WC run on scheelite LiLuF4, (101)-oriented surface, 9.2 Å thin film (remark: doubtful: it includes the strain energy of another functional's geometry) finished: specific surface energy = 1.09 J/m²
PET-OMat-S (machine-learned potential) run on Ca2AuN (Cmcm), (110) surface, 3.4 Å film finished: specific surface energy = 0.73 J/m²
PBEsol run on WP4 (C2/c, No. 15), (001)-oriented surface, 10.9 Å thin film finished: specific surface energy = 1.16 J/m²
r2SCAN run on SrMgSn (Pnma, No. 62), (010)-oriented surface, 9.7 Å thin film finished: specific surface energy = 0.82 J/m²
HSE06 run on Zr5Zn4Ga (P4/mmm, No. 123), (110)-oriented surface, 6.5 Å thin film (remark: doubtful: it includes the strain energy of another functional's geometry) finished: specific surface energy = 1.70 J/m²
PBEsol run on InAl4PAs4 (Cm, No. 8), (010)-oriented surface, 6.1 Å thin film finished: specific surface energy = 0.82 J/m²
PBEsol run on La4PdAg3 (P4/mmm, No. 123), (110)-oriented surface, 5.3 Å thin film finished: specific surface energy = 0.83 J/m²
r2SCAN run on TiMo2 (I4/mmm, No. 139), (110)-oriented surface, 11.0 Å thin film finished: specific surface energy = 2.61 J/m²
PBEsol run on TiIr3 (P6_3/mmc, No. 194), (0001)-oriented surface, 8.8 Å thin film finished: specific surface energy = 2.71 J/m²
MACE-MPA-0+D3(BJ) (machine-learned potential) run on Lu2TiO5 (Cmcm, No. 63), (001)-oriented surface, 15.4 Å thin film finished: specific surface energy = 1.73 J/m²
PET-OMat-S (machine-learned potential) run on Nb2VSi2 (P4/mbm, No. 127), (101)-oriented surface, 12.4 Å thin film finished: specific surface energy = 2.34 J/m²
PBEsol+D3 run on CdSiPAs (Cc, No. 9), (010)-oriented surface, 4.1 Å thin film (remark: doubtful: it includes the strain energy of another functional's geometry) finished: specific surface energy = 0.77 J/m²